{"formula": "tin(IV) sulfide", "case": "isolated sheet, parallel bilayer, S-on-S stacking", "xc": "r²SCAN", "E_vac − E_CBM [eV]": 5.24}
{"formula": "GeSb₂Se₄", "case": "isolated sheet, 180°-twisted bilayer, Se-on-Sb stacking", "xc": "r²SCAN+rVV10", "remark": "doubtful", "WF [eV]": 4.46}
{"formula": "Cd2PCl", "case": "sheet, two layers, parallel, Cd over Cd", "xc": "PBE+D3(BJ)", "lattice parameter a [Å]": 4.302, "average nearest-neighbour interatomic distance [Å]": 2.547, "out-of-plane distance between the outermost atoms [Å]": 10.55, "center-to-center interlayer distance [Å]": 6.753}
{"formula": "WSiC₂", "sg": "I-42d, no. 122", "xc": "LDA", "mean density of states in a window of roughly ±0.4 eV centred on EF [states/eV per atom]": 0.574}
{"formula": "tungsten disulphide", "case": "isolated sheet", "xc": "rev-vdW-DF2", "ionization potential (IP) [eV]": 5.85}
{"formula": "chalcopyrite silver aluminium selenide", "xc": "r²SCAN", "remark": "doubtful: it includes the strain energy of another functional's geometry", "heat of formation [eV/atom]": -0.74}
{"formula": "CsCuS₂", "sg": "Cmcm, no. 63", "xc": "r²SCAN", "electron band mass [mₑ]": 0.92}
{"formula": "Nb₂TiMoN₄", "sg": "P-3m1, no. 164", "case": "2/2 superlattice", "xc": "PBE", "mean density of states in a window of roughly ±0.4 eV centred on EF [states/eV per atom]": 0.499}
{"formula": "MoSSe", "case": "isolated sheet, two monolayers stacked with a 180° twist, sulfur over hollow sites", "xc": "rev-vdW-DF2", "remark": "doubtful", "E_vac − E_CBM [eV]": 3.89}
{"formula": "SiGe", "sg": "I-4m2", "case": "3 + 3 superlattice", "xc": "PBE", "bulk modulus K [GPa]": 75}
{"formula": "KLiTa₂O₆", "sg": "R3, no. 146", "xc": "PBEsol", "remark": "doubtful: the cell is unstable against strain in DFT", "elastic stiffness coefficient c11 [GPa]": 148.1, "elastic stiffness coefficient c12 [GPa]": 25.52, "elastic stiffness coefficient c13 [GPa]": 31.82, "elastic stiffness coefficient c33 [GPa]": 213.6, "elastic stiffness coefficient c44 [GPa]": -277.9}
{"formula": "LiSbS₂", "sg": "P4/mmm, no. 123", "xc": "MACE-MPA-0 (machine-learned potential)", "heat of formation [eV/atom]": -0.63}
{"formula": "SnSi₂GeO₈", "sg": "P-4m2, no. 115", "case": "2/2 superlattice", "xc": "PBEsol", "density [g cm⁻³]": 2.527, "average nearest-neighbour interatomic distance [Å]": 1.646, "lattice parameter a [Å]": 5.559, "length of lattice vector c [Å]": 15.97, "average distance from Ge to its 4 nearest neighbors [Å]": 1.724, "average distance from Sn to its 4 nearest neighbors [Å]": 1.898}
{"formula": "Al₂SeS", "case": "isolated sheet", "xc": "PW91", "calculated energy band gap [eV]": 2.09}
{"formula": "SnGe₃Se₂S₂", "sg": "Pm, no. 6", "case": "1/1 superlattice", "xc": "PET-OMat-S (machine-learned potential)", "heat of formation [eV/atom]": -0.26}
{"formula": "TaInSe₂", "sg": "P-6m2, no. 187", "xc": "PBEsol", "density [g cm⁻³]": 8.187, "average nearest-neighbour interatomic distance [Å]": 2.667, "lattice parameter a [Å]": 3.391, "length of lattice vector c [Å]": 9.241, "average distance from Se to its 3 nearest neighbors [Å]": 2.573}